Computed values

Task: estimate the GGA-PBEsol result for LiSn2I5 (C2, #5).
Answer: static dielectric constant κ 28.8

Q: What does GGA-PBEsol give for HfCoNiSi3 (R3m, #160) ((0001) biaxial strain, ε∥ = +1%, ε⊥ = 0) (remark: without LO-TO splitting)?
A: The highest phonon wavenumber at q = 0 (without LO–TO splitting) is 335 cm⁻¹.